## planar-constrained hexagonal h-AlN with 16.7% of the cations replaced by Ga and 16.7% by La, unstressed, disorder represented by a single Al<sub>32</sub>Ga<sub>8</sub>La<sub>8</sub>N<sub>48</sub> quasirandom cell
PBEsol results
remark: not checked against measurements
total energy relative to the wurtzite structure: 292.9 meV per formula unit

## planar-constrained hexagonal h-GaN with 16.7% of the cations replaced by Be and 16.7% by Si, unstressed, disorder represented by a single Ga<sub>32</sub>Be<sub>8</sub>Si<sub>8</sub>N<sub>48</sub> quasirandom cell
r2SCAN results
remark: not checked against measurements
total energy relative to the wurtzite structure: 490.3 meV per formula unit

## zinc blende ZnS with Cd on 25% of the cation sites, stress-free, one quasi-random Zn36Cd12S48 cell
LDA results
remark: not checked against measurements
total energy relative to the wurtzite structure: -3.9 meV per formula unit

## planar-constrained hexagonal h-AlN with 12.5% of the cations replaced by Sr and 12.5% by Ti, unstressed, disorder represented by a single Al<sub>36</sub>Sr<sub>6</sub>Ti<sub>6</sub>N<sub>48</sub> quasirandom cell
r2SCAN results
remark: not checked against measurements
total energy relative to the wurtzite structure: 223.8 meV per formula unit

## zinc blende GaN with Li on 8.33% of the cation sites and Si on 16.7% of the cation sites, stress-free, one quasi-random Ga36Si8Li4N48 cell
PBEsol results
remark: not checked against measurements
total energy relative to the wurtzite structure: 49.7 meV per formula unit

## layered hexagonal (held flat) Zn0.67Mg0.33O with Zr on 2.08% of the cation sites and compensating vacancies on 2.08% of the cation sites, stress-free, one quasi-random Zn30Mg16ZrO48 cell
HSE06 on r2SCAN+rVV10 geometries results
remark: not checked against measurements
total energy relative to the wurtzite structure: 38.9 meV per formula unit

## B3-type ZnO with Co at 16.7% cation-site occupancy, unstressed, disorder represented by a single Zn<sub>40</sub>Co<sub>8</sub>O<sub>48</sub> quasirandom cell
HSE06 on r2SCAN+rVV10 geometries results
remark: not checked against measurements; a structure has almost no gap, so the k-mesh may be too coarse; an electronic state is unsure
total energy relative to the wurtzite structure: 22.8 meV per formula unit

## layered hexagonal (held flat) AlN with Ca on 12.5% of the cation sites and compensating vacancies on 4.17% of the N sites, stress-free, one quasi-random Al42Ca6N46 cell
LDA results
remark: not checked against measurements
total energy relative to the wurtzite structure: 143.5 meV per formula unit

## Sr+Ti co-substituted rocksalt GaN (cation-site fractions: 4.17% Sr, 4.17% Ti), unstressed, disorder represented by a single Ga<sub>44</sub>Sr<sub>2</sub>Ti<sub>2</sub>N<sub>48</sub> quasirandom cell
r2SCAN results
remark: the same calculation in r2SCAN+rVV10 missed its lab check
total energy relative to the wurtzite structure: 835.8 meV per formula unit

## layered hexagonal (held flat) AlN with Ga on 4.17% of the cation sites and La on 4.17% of the cation sites, stress-free, one quasi-random Al44Ga2La2N48 cell
r2SCAN results
remark: not checked against measurements
total energy relative to the wurtzite structure: 285.4 meV per formula unit

## Zr-substituted ZnO in the rocksalt structure (cation-site occupancy: 4.17% Zr, 4.17% compensating vacancies), unstressed, disorder represented by a single Zn<sub>44</sub>Zr<sub>2</sub>O<sub>48</sub> quasirandom cell
PBEsol results
remark: the same calculation in r2SCAN+rVV10 missed its lab check
total energy relative to the wurtzite structure: 142.5 meV per formula unit

## planar-constrained hexagonal h-GaN with 37.5% of the cations replaced by Zn and 12.5% by W, unstressed, disorder represented by a single Ga<sub>24</sub>Zn<sub>18</sub>W<sub>6</sub>N<sub>48</sub> quasirandom cell
r2SCAN+rVV10 results
remark: not checked against measurements; a structure has almost no gap, so the k-mesh may be too coarse; an electronic state is unsure
total energy relative to the wurtzite structure: 213.7 meV per formula unit

## In+La co-substituted rocksalt AlN (cation-site fractions: 4.17% In, 4.17% La), unstressed, disorder represented by a single Al<sub>44</sub>In<sub>2</sub>La<sub>2</sub>N<sub>48</sub> quasirandom cell
r2SCAN+rVV10 results
remark: this method missed its lab check
total energy relative to the wurtzite structure: 441.1 meV per formula unit

## zinc-blende-type ZnO alloyed with Si, with cation-site fractions of 4.17% Si and 4.17% compensating vacancies, unstressed, disorder represented by a single Zn<sub>44</sub>Si<sub>2</sub>O<sub>48</sub> quasirandom cell
LDA results
remark: not checked against measurements
total energy relative to the wurtzite structure: 15.1 meV per formula unit

## zinc blende Al0.67Sc0.33N with Mg on 2.08% of the cation sites and Si on 2.08% of the cation sites, stress-free, one quasi-random Al30Sc16SiMgN48 cell
PBEsol results
remark: not checked against measurements
total energy relative to the wurtzite structure: 99.4 meV per formula unit

## hexagonal AlN (layered, basal planes fixed flat) with site occupancies of 2.08% Si (cation) and 2.08% C (anion), unstressed, disorder represented by a single Al<sub>47</sub>SiCN<sub>47</sub> quasirandom cell
PBEsol results
remark: not checked against measurements
total energy relative to the wurtzite structure: 197.2 meV per formula unit